Calculated properties

r2SCAN+rVV10 predicts that Fr2RbTaTe4 in I-42m has a nearest neighbours (Ta–Te) of 2.62 Å, a nearest neighbours (Rb–Te) of 3.55 Å and a nearest neighbours (Fr–Te) of 3.78 Å.